Cl occupying the oxygen site in amorphous 2:1:2 In-Ga-Zn oxide, at an O site with original Zn–O bonds of 2.03 and 2.08 Å and In–O bonds of 2.11 and 2.25 Å by HSE06 hybrid DFT (remark: a learned potential made the glass; not checked against measurements; one site in one model; includes a lasting rearrangement of the glass) -> transition level below conduction band (+1/-1) -0.85 eV